DFT results

RPBE gives orthorhombic SnIrRhTe (space group Pmn2₁) (remark: −0.41 eV on another face) an adsorption energy of H by RPBE of -0.18 eV. DFT (r2SCAN) gives Pt7Al (space group Fm-3m) a formation energy of -0.35 eV per atom. hybrid DFT (HSE06) predicts that Hf2Co2SbAs (space group I-42d) has a calculated least direct gap of 1.59 eV. DFT (r2SCAN) gives tetragonal Co₈Fe₇Te₂ (space group P4mm) (remark: the magnetic order is undecided) a largest atomic moment of 3.12 μB, a magnetisation of 0.00 T, a size of the spin polarisation at Fermi level of 0.00 % and a lead of parallel spins over the best other order of -1 meV per magnetic atom. DFT (r2SCAN) predicts that the (100) surface of Sc4Os3In (space group Cmmm) has a work function of 3.14 eV. r2SCAN+U gives monoclinic VB₂O₄ (space group C2/c) a largest atomic moment of 2.18 μB, a magnetisation of 0.00 T and a lead of parallel spins over the best other order of -231 meV per magnetic atom. r2SCAN+U predicts that monoclinic AlFeLi₂O₄ (space group Pc) has a magnetic moment of 0.00 μB per atom. DFT (r2SCAN) predicts that a (013) slab of orthorhombic Ni₄GeSi (space group Pnma) (treated as non-magnetic) has a work function of 4.60 eV. hybrid DFT (HSE06) predicts that hexagonal Ca₅As₃ (space group P6₃/mcm) has a calculated band gap of 0.00 eV. DFT (r2SCAN) predicts that tetragonal SrC₂ (space group P4₂/mmc) has a magnetic moment of 0.00 μB per atom. r2SCANh gives tetragonal IrTi₇Sr₁₆O₃₁F (space group P4mm) a magnetic moment of 0.00 μB per atom. DFT (r2SCAN) gives Ta3WNi2N (space group P4mm) a calculated band gap of 0.00 eV. the study of a defect (r2SCAN, against HSE06's band edges) predicts that the point defect Hᵢ in tetragonal Zr₃AcBa₂AsO₈ (space group P4/nmm) has a defect's formation energy in mid-gap, under the growth that favours it of 1.36 eV. hybrid DFT (HSE06) predicts that Sr2Ca3V3O13 (space group P1) has a calculated least direct gap of 3.91 eV. HSE06+D3 gives Cu2SiSeS2 (space group Cmc21) a volume of 18.1 Å³ per atom. r2SCAN+rVV10 predicts that the neutral point defect Va(S) in orthorhombic ThPdS₃ (space group Pnma) (S-rich) has a formation energy of 2.31 eV. r2SCAN+D4 gives Ta2VO3(AsO4)3 (space group Cc) a volume of 12.9 Å³ per atom. r2SCAN+rVV10 gives MgCdTe2 (space group P-4m2) a volume of 34.0 Å³ per atom. DFT (r2SCAN) gives trigonal TcTi₄ThLa₆Sb₆O₃₆ (space group P321) (remark: the magnetic order is undecided) a magnetic moment of 0.06 μB per atom. r2SCAN+rVV10 predicts that monoclinic AlBeCdAgS₄ (space group Pc) has a shear modulus of 27 GPa and a Young's modulus of 72 GPa. HSE06+D3 gives triclinic MoAs₂Se (space group P1̄) a calculated band gap of 0.00 eV. r2SCAN+rVV10 predicts that triclinic Mo₁₂TiZr₅O₄₇Se (space group P1) has a formation energy of -2.47 eV per atom. DFT (r2SCAN) predicts that the (210) surface of PtCd (space group P213) has a work function of 4.32 eV. DFT (r2SCAN) gives cubic InPt₈Ti₇Si₈ (space group F4̄3m) a density of 9.03 g/cm³, an energy above competing phases of 58 meV/atom, a cohesive energy of 5.86 eV/atom and a states at Fermi level of 0.49 per eV per atom.